Simulation summary

TiO2 (amorphous), one Ne atom by r2SCAN on r2SCAN+rVV10 geometries (remark: not checked against measurements; a learned potential made the glass) → solution energy at the lowest site (from the free gas, negative if bound, median over 5 cells) 0.31 eV
AlN (amorphous), one N2 molecule by rev-vdW-DF2 on r2SCAN+rVV10 geometries (remark: not checked against measurements; a learned potential made the glass; for the intact gas, which may also react with the glass; in some cells the gas is partly an ion, which semilocal DFT favours) → solution energy at the lowest site (from the free gas, negative if bound, median over 5 cells) 2.40 eV
OSG network (SiCOH) of composition Si32C16O48H32 whose bridging units are 25% CH2, one Cl2 molecule by r2SCAN on r2SCAN+rVV10 geometries (remark: not checked against measurements; the glass is a bond-switching model; for the intact gas, which may also react with the glass) → solution energy at the lowest site (from the free gas, negative if bound, median over 5 cells) -0.20 eV
densified non-crystalline SiO2, one CH4 molecule by rev-vdW-DF2 on r2SCAN+rVV10 geometries (remark: not checked against measurements; the glass is a bond-switching model) → solution energy at the lowest site (from the free gas, negative if bound, median over 5 cells) 0.21 eV